DFT results

amorphous InGaZnO4 cooled from the melt at 270 K/ps, O atom (bonded to 2 In and 1 Ga; 3.27 Å from the defect) at interstitial H (charge +1; as a hydroxyl; nearest metals Ga at 2.4 Å, Ga at 2.6 Å, In at 2.7 Å, In at 2.8 Å and Ga at 2.9 Å) by LAK on r2SCAN geometries (remark: such values missed their lab check; a learned potential made the glass) -> oxygen-17 quadrupolar coupling C_Q 5.29 MHz